First-principles data

r2SCAN predicts that scandium manganese carbide (ScMn2C2) (No. 70) has a total magnetic moment per atom of 0.5 μB per atom. r²SCAN+U predicts that BiCoF6 (P-1) has a total magnetic moment per atom of 0.0 μB per atom. r2SCAN gives lithium strontium iridium oxide (Li3Sr2IrO6) (No. 2) a total magnetic moment per atom of 0.0 μB per atom. r²SCAN+rVV10 gives C10H7F2MnO2 (No. 2) a total magnetic moment per atom of 0.0 μB per atom. r2SCAN gives barium tin fluoride (Ba4Sn2F) (No. 139) a total magnetic moment per atom of 0.0 μB per atom. r²SCAN+U predicts that K3CrCO7P (No. 11) has a total magnetic moment per atom of 0.3 μB per atom. r2SCAN gives calcium manganese nitride (CaMnN3) (No. 63) a total magnetic moment per atom of 0.0 μB per atom. r²SCAN+U predicts that cesium rubidium vanadium fluoride (CsRb2V3F12) (No. 2) has a total magnetic moment per atom of 0.3 μB per atom.